Crystal, Symmetry, Theory, Electronic DOS g(EF) [states/eV per atom]
Ir2TlSi2, P-3m1, DFT-PBE, 0.274
ReMoS2Se2, P3m1, rev-vdW-DF2, 0.569